{"compound": "Mn₂RuSi", "space_group": "F-43m, #216", "method": "r²SCAN", "permittivity at 633 nm (ε1)": 7.3, "permittivity at 633 nm (ε2)": 22}
{"compound": "Co₃CrO₈", "space_group": "Cc, #9", "method": "r2SCAN+U", "energy above hull [meV/atom]": 200, "density [g/cm³]": 5.13}